Q: What does r²SCAN give for Sr3Co4Sn4 [I-43m]?
A: The volume-normalized absorption cross section of a small nanosphere in water (400–700 nm) is 18 μm²/μm³ and the volume-normalized absorption cross section of a small nanosphere in water (700–1350 nm) is 5.3 μm²/μm³.

Q: What does r²SCAN give for monoclinic GaIn6 [C2/m]?
A: The volume-normalized absorption cross section of a small nanosphere in water (400–700 nm) is 4.8 μm²/μm³ and the volume-normalized absorption cross section of a small nanosphere in water (700–1350 nm) is 1.4 μm²/μm³.

Q: What does r2SCAN+rVV10 give for rhombohedral Ga2CaSb2 [R-3m]?
A: The volume-normalized absorption cross section of a small nanosphere in water (400–700 nm) is 6.9 μm²/μm³ and the volume-normalized absorption cross section of a small nanosphere in water (700–1350 nm) is 1.1 μm²/μm³.

Q: What does r²SCAN give for tetragonal Al2Cu3Mg [P4/mmm]?
A: The volume-normalized absorption cross section of a small nanosphere in water (400–700 nm) is 9.4 μm²/μm³ and the volume-normalized absorption cross section of a small nanosphere in water (700–1350 nm) is 3.6 μm²/μm³.

Q: What does r²SCAN give for SrNbO3 [Imma]?
A: The volume-normalized absorption cross section of a small nanosphere in water (400–700 nm) is 11 μm²/μm³ and the volume-normalized absorption cross section of a small nanosphere in water (700–1350 nm) is 51 μm²/μm³.

Task: estimate the r²SCAN result for orthorhombic Mo3Ti2Si3 [Ibam].
Answer: volume-normalized absorption cross section of a small nanosphere in water (400–700 nm) 12 μm²/μm³ and volume-normalized absorption cross section of a small nanosphere in water (700–1350 nm) 4.0 μm²/μm³

Task: estimate the r²SCAN result for Ca4In2N [I41/amd].
Answer: volume-normalized absorption cross section of a small nanosphere in water (400–700 nm) 17 μm²/μm³ and volume-normalized absorption cross section of a small nanosphere in water (700–1350 nm) 4.7 μm²/μm³

Task: estimate the r²SCAN result for orthorhombic BiGaMg6 [Amm2].
Answer: volume-normalized absorption cross section of a small nanosphere in water (400–700 nm) 7.3 μm²/μm³ and volume-normalized absorption cross section of a small nanosphere in water (700–1350 nm) 1.9 μm²/μm³

Task: estimate the r²SCAN result for Mg3Ru2PtSn3 [P-62m].
Answer: volume-normalized absorption cross section of a small nanosphere in water (400–700 nm) 15 μm²/μm³ and volume-normalized absorption cross section of a small nanosphere in water (700–1350 nm) 6.7 μm²/μm³

Q: What does r²SCAN give for rhombohedral PdRh2Fe [R-3m]?
A: The volume-normalized absorption cross section of a small nanosphere in water (400–700 nm) is 11 μm²/μm³ and the volume-normalized absorption cross section of a small nanosphere in water (700–1350 nm) is 2.4 μm²/μm³.

Task: estimate the r²SCAN result for Pd2PtGa [P4/mmm].
Answer: volume-normalized absorption cross section of a small nanosphere in water (400–700 nm) 12 μm²/μm³ and volume-normalized absorption cross section of a small nanosphere in water (700–1350 nm) 4.1 μm²/μm³

Task: estimate the r²SCAN result for monoclinic Zn13Rh [C2/m].
Answer: volume-normalized absorption cross section of a small nanosphere in water (400–700 nm) 8.5 μm²/μm³ and volume-normalized absorption cross section of a small nanosphere in water (700–1350 nm) 3.6 μm²/μm³

Q: What does r²SCAN give for hexagonal Sc4C2BiS [P-6m2]?
A: The volume-normalized absorption cross section of a small nanosphere in water (400–700 nm) is 16 μm²/μm³ and the volume-normalized absorption cross section of a small nanosphere in water (700–1350 nm) is 7.3 μm²/μm³.

Task: estimate the r²SCAN result for hexagonal Pt2Fe [P-62m].
Answer: volume-normalized absorption cross section of a small nanosphere in water (400–700 nm) 11 μm²/μm³ and volume-normalized absorption cross section of a small nanosphere in water (700–1350 nm) 4.2 μm²/μm³

Task: estimate the r²SCAN result for tetragonal Ga4Mg [I4/mmm].
Answer: volume-normalized absorption cross section of a small nanosphere in water (400–700 nm) 6.6 μm²/μm³ and volume-normalized absorption cross section of a small nanosphere in water (700–1350 nm) 3.2 μm²/μm³

Task: estimate the r²SCAN result for tetragonal Ga4Rh5Ge [P4/mmm].
Answer: volume-normalized absorption cross section of a small nanosphere in water (400–700 nm) 16 μm²/μm³ and volume-normalized absorption cross section of a small nanosphere in water (700–1350 nm) 6.8 μm²/μm³

Q: What does r²SCAN give for Ti4ZnSi7 [I-4m2]?
A: The volume-normalized absorption cross section of a small nanosphere in water (400–700 nm) is 10 μm²/μm³ and the volume-normalized absorption cross section of a small nanosphere in water (700–1350 nm) is 4.1 μm²/μm³.

Q: What does r2SCAN+rVV10 give for Pd2SbTe2 [P63/mmc]?
A: The volume-normalized absorption cross section of a small nanosphere in water (400–700 nm) is 15 μm²/μm³ and the volume-normalized absorption cross section of a small nanosphere in water (700–1350 nm) is 3.7 μm²/μm³.

Q: What does r²SCAN give for hexagonal V5Ta [P6_3/mmc]?
A: The volume-normalized absorption cross section of a small nanosphere in water (400–700 nm) is 9.7 μm²/μm³ and the volume-normalized absorption cross section of a small nanosphere in water (700–1350 nm) is 2.9 μm²/μm³.

Task: estimate the r²SCAN result for tetragonal Ga3Zn5Ba2 [P-4m2].
Answer: volume-normalized absorption cross section of a small nanosphere in water (400–700 nm) 17 μm²/μm³ and volume-normalized absorption cross section of a small nanosphere in water (700–1350 nm) 5.7 μm²/μm³

Task: estimate the r²SCAN result for ZnGa3 [P4/mmm].
Answer: volume-normalized absorption cross section of a small nanosphere in water (400–700 nm) 3.2 μm²/μm³ and volume-normalized absorption cross section of a small nanosphere in water (700–1350 nm) 0.71 μm²/μm³

Task: estimate the r²SCAN result for LaNi4Ge2 [R-3m].
Answer: volume-normalized absorption cross section of a small nanosphere in water (400–700 nm) 21 μm²/μm³ and volume-normalized absorption cross section of a small nanosphere in water (700–1350 nm) 5.8 μm²/μm³

Task: estimate the r²SCAN result for orthorhombic AuPd2Zr [Pmmn].
Answer: volume-normalized absorption cross section of a small nanosphere in water (400–700 nm) 11 μm²/μm³ and volume-normalized absorption cross section of a small nanosphere in water (700–1350 nm) 6.2 μm²/μm³

Task: estimate the r²SCAN result for orthorhombic Sn2PtIr [Pmma].
Answer: volume-normalized absorption cross section of a small nanosphere in water (400–700 nm) 19 μm²/μm³ and volume-normalized absorption cross section of a small nanosphere in water (700–1350 nm) 7.4 μm²/μm³

Q: What does r²SCAN give for monoclinic ordered Mg0.5Zn1.5Pd [C2/m]?
A: The volume-normalized absorption cross section of a small nanosphere in water (400–700 nm) is 23 μm²/μm³ and the volume-normalized absorption cross section of a small nanosphere in water (700–1350 nm) is 2.9 μm²/μm³.

Q: What does r2SCAN+rVV10 give for tetragonal AuCaSr2N [P4/mmm]?
A: The volume-normalized absorption cross section of a small nanosphere in water (400–700 nm) is 21 μm²/μm³ and the volume-normalized absorption cross section of a small nanosphere in water (700–1350 nm) is 25 μm²/μm³.

Q: What does r²SCAN give for orthorhombic Zn2Ag9La3 [Immm]?
A: The volume-normalized absorption cross section of a small nanosphere in water (400–700 nm) is 29 μm²/μm³ and the volume-normalized absorption cross section of a small nanosphere in water (700–1350 nm) is 4.6 μm²/μm³.

Q: What does r²SCAN give for tetragonal SnCo4Sc5 [P4/mmm]?
A: The volume-normalized absorption cross section of a small nanosphere in water (400–700 nm) is 11 μm²/μm³ and the volume-normalized absorption cross section of a small nanosphere in water (700–1350 nm) is 5.7 μm²/μm³.

Q: What does r²SCAN give for cubic GaNiMnTi [F-43m]?
A: The volume-normalized absorption cross section of a small nanosphere in water (400–700 nm) is 14 μm²/μm³ and the volume-normalized absorption cross section of a small nanosphere in water (700–1350 nm) is 5.1 μm²/μm³.

Task: estimate the r²SCAN result for Zr9Mo4Ir [P63/mmc].
Answer: volume-normalized absorption cross section of a small nanosphere in water (400–700 nm) 12 μm²/μm³ and volume-normalized absorption cross section of a small nanosphere in water (700–1350 nm) 3.6 μm²/μm³

Q: What does r²SCAN give for tetragonal InCu2Pt5Ca2 [P4/mbm]?
A: The volume-normalized absorption cross section of a small nanosphere in water (400–700 nm) is 17 μm²/μm³ and the volume-normalized absorption cross section of a small nanosphere in water (700–1350 nm) is 5.3 μm²/μm³.

Q: What does r²SCAN give for Ca3Pd2In3 [P-62m]?
A: The volume-normalized absorption cross section of a small nanosphere in water (400–700 nm) is 27 μm²/μm³ and the volume-normalized absorption cross section of a small nanosphere in water (700–1350 nm) is 5.7 μm²/μm³.